| crystal | space group | system | functional | remark | result |
|---|---|---|---|---|---|
| KAuCl4 | C2/c, #15 | - | DFT-PBEsol | - | hole mass (harmonic mean over directions) 2.298 m_e |
| ScHfN2 | P4/mmm, #123 | - | optB88-vdW | doubtful: it includes the strain energy of another functional's geometry | formation energy -2.4 eV/atom |
| Mn6O | P-31m, #162 | - | PBEsol+DMFT | - | largest lasting moment of a d shell in the paramagnet 0.618 μB; largest instantaneous moment of a d shell 2.164 μB; mass enhancement of the quasiparticles 1.823 |
| ordered Ti3Sn0.5Ge0.5N | C2/m, #12 | m/n superlattice, m = 2, n = 2 | DFT-HSE06 | - | density of states within about 0.4 eV of the Fermi level 0.422 states/eV per atom |
| ordered Fe3Al0.5Ga0.5 | Pmmm, #47 | m/n superlattice, m = 3, n = 3 | TASK | - | magnetic moment 1.9 μB/atom |
| ordered TiCoSi0.5Ge0.5 | P21/m, #11 | m/n superlattice, m = 2, n = 2 | rSCAN | - | density of states within about 0.4 eV of the Fermi level 0.720 states/eV per atom |
| Po2Bi2S | - | 2D sheet | r²SCAN+D3(BJ) | - | formation energy -0.2 eV/atom |
| ordered PtIn0.5Ga0.5Si | P-4m2, #115 | m/n superlattice, m = 1, n = 1 | DFT-r2SCAN | - | density of states within about 0.4 eV of the Fermi level 0.311 states/eV per atom |
| LuOBr | - | 2D sheet, two monolayers stacked with a 180° twist, bromine above oxygen | r²SCAN+D3(BJ) | - | binding energy of the two layers 0.251 J/m² |
| Ni3Pd3Cd2 | P-6m2, #187 | m/n superlattice, m = 1, n = 1 | DFT-r2SCAN | - | density of states within about 0.4 eV of the Fermi level 0.728 states/eV per atom; spin polarisation near the Fermi level -54.54 %; largest spin moment on one atom 0.766 μB |
| ordered CaRhSi0.5Ge0.5N | P4mm, #99 | m/n superlattice, m = 1, n = 1 | DFT-PBEsol | - | density of states within about 0.4 eV of the Fermi level 0.212 states/eV per atom |
| BaPt2Ag2Au | Cccm, #66 | - | DFT-r2SCAN | - | formation energy -0.4 eV/atom |
| MnPtNi6 | P4/mmm | 1 + 1 superlattice | OFR2 | - | magnetic moment 0.9 μB/atom |
| ordered CuAl0.5Ga0.5O2 | P-3m1, #164 | m/n superlattice, m = 1, n = 1 | MACE-MPA-0 (machine-learned potential) | - | formation energy -1.8 eV/atom |
| ZnPd3Cu2 | P-3m1, #164 | - | DFT-PBEsol | - | density of states within about 0.4 eV of the Fermi level 0.269 states/eV per atom |
| ordered AgAl0.5Ga0.5O2 | R-3m, #166 | m/n superlattice, m = 1, n = 1 | r²SCAN+D3(BJ) | doubtful | hole mass (harmonic mean over directions) 0.773 m_e |